formula  symmetry  theory  electronic DOS in a window of about ±0.2 eV centered on the Fermi energy [states/eV per atom]  mean carrier speed at the Fermi energy [10⁵ m/s]
Hg2AsBr  R-3m  r2SCAN meta-GGA  0.309  6.730